{"compound": "rock-salt thorium mononitride", "space_group": "Fm-3m", "method": "DFT-r2SCAN", "single-crystal elastic constant C44 [GPa]": 78.92, "Voigt-Reuss-Hill Poisson ratio ν_VRH": 0.289, "polycrystalline P-wave velocity [km/s]": 5.108, "S-wave velocity of the polycrystalline material [km/s]": 2.784, "elastic-constant Debye temperature T_D [K]": 357.7, "experiment": "Debye temperature = 284 K (calorimetric)"}
{"compound": "MgHg4Se2Te3", "space_group": "I-4m2", "method": "DFT-r2SCAN", "single-crystal elastic constant C44 [GPa]": 17.75, "Voigt-Reuss-Hill Poisson ratio ν_VRH": 0.362, "polycrystalline P-wave velocity [km/s]": 2.947, "S-wave velocity of the polycrystalline material [km/s]": 1.371, "elastic-constant Debye temperature T_D [K]": 143.6}
{"compound": "Ga5N4Sb", "space_group": "R3m", "method": "PET-MAD-S 1.6 (machine-learned potential)", "single-crystal elastic constant C44 [GPa]": 12.05, "Voigt-Reuss-Hill Poisson ratio ν_VRH": 0.324}
{"compound": "KLi2LaBr6", "space_group": "R3", "method": "MACE-MPA-0 (machine-learned potential)", "single-crystal elastic constant C44 [GPa]": 5.06, "Voigt-Reuss-Hill Poisson ratio ν_VRH": 0.347, "polycrystalline P-wave velocity [km/s]": 2.397, "S-wave velocity of the polycrystalline material [km/s]": 1.160, "elastic-constant Debye temperature T_D [K]": 122.9}